Crystal & Space group & Case & Theory & Lattice constant a [Å] & Lattice constant c [Å] & Density [g/cm³] & Mean distance to the nearest neighbour [Å] & Shortest distance from Ti to its first shell of neighbours [Å] & Longest distance from Ti to its first shell of neighbours [Å] \\
\hline
Ti$_{3}$Zn$_{2}$Ga & P4/mmm & (001)-plane biaxial strain: +0.75% & r²SCAN & 2.835 & 11.45 & 6.211 & 2.764 & 2.757 & 2.835 \\